Calculated properties

| Compound | Space group | Method | Remark | Mixing energy relative to Ag₆TaNbS₈ and Au₆TaNbS₈ in the P-4m2 structure [meV/atom] |
|---|---|---|---|---|
| AgAu₅TaNbS₈ | P-4m2 | HSE | doubtful: it includes the strain energy of another functional's geometry | 2.48 |